Simulation summary

the (001) HfTa2C2 surface in No. 71 was studied in DFT (r2SCAN), where its surface energy equals 2.96 J/m².

The (11-2) surface of Eu2SiS4 in P21/m was studied in DFT (r2SCAN), where its surface energy equals 0.46 J/m².

Within r2SCAN+rVV10, the (31-1) surface of Li2TlBr5 in Cm is found to have a surface energy of 0.16 J/m².

The (110) surface plane of Bi2(SeO3)2(SeO4) in No. 15 was studied in DFT (r2SCAN), where its surface energy equals 0.30 J/m².

Within DFT (r2SCAN), the (110) surface of Co3Be5 in Cmmm (no spin) is found to have a surface energy of 3.02 J/m².

Within DFT (r2SCAN), the (211) Nb5GaSn2 surface in No. 140 is found to have a surface energy of 2.04 J/m².

Within DFT (r2SCAN), the (110) surface of Co3Pb5Si in C2/m is found to have a surface energy of 0.64 J/m².

Within DFT (r2SCAN), the (010) BiZrO4 surface in No. 2 is found to have a surface energy of 0.81 J/m².

the (100) Fe5Al6 surface in No. 71 was studied in DFT (r2SCAN), where its surface energy equals 1.69 J/m².

the (114) Sc2TiPt3 surface in No. 71 was studied in DFT-PBEsol, where its surface energy equals 1.73 J/m².

the (11-1) AgGa3(NO2)4(NO3)16 surface in No. 1 was studied in r2SCAN+rVV10 (remark: perhaps lowered by a distortion), where its surface energy equals 0.23 J/m².

Within DFT (r2SCAN), the (105) Mg2Au3 surface in No. 139 is found to have a surface energy of 1.04 J/m².

the (100) In2AlP3 surface in No. 119 was studied in r2SCAN+rVV10, where its surface energy equals 0.94 J/m².

the (105) LaRhAs surface in No. 109 was studied in DFT (r2SCAN), where its surface energy equals 1.19 J/m².

The (1-10) surface of Sr24Hf6O35S in P1 was studied in DFT (r2SCAN), where its surface energy equals 0.82 J/m².

Within r2SCAN+rVV10, the (150) surface of KPtSb2 in Cmcm is found to have a surface energy of 0.58 J/m².

Within DFT (r2SCAN), the (40-3) surface of Lu15InO16Se8 in Cm is found to have a surface energy of 0.74 J/m².

Within r2SCAN+rVV10, the (10-13) surface of MgSb4Te7 in P-3m1 is found to have a surface energy of 0.42 J/m².

Within DFT (r2SCAN), the (10-1) surface of Ti2VO5 in C2/c is found to have a surface energy of 1.31 J/m².

Within r2SCAN+rVV10, the (201) surface of AsTeSe4 in C2/m is found to have a surface energy of 0.27 J/m².

Within DFT (r2SCAN), the (100) W15MnB16 surface in No. 5 is found to have a surface energy of 3.29 J/m².

the (10-1) triclinic bismuth niobate surface was studied in DFT (r2SCAN), where its surface energy equals 0.68 J/m².

The (10-11) surface of Sc2MgO in P63/mmc was studied in r2SCAN+rVV10, where its surface energy equals 1.33 J/m².

Within DFT (r2SCAN), the (116) chalcopyrite BeSnP2 surface is found to have a surface energy of 1.07 J/m².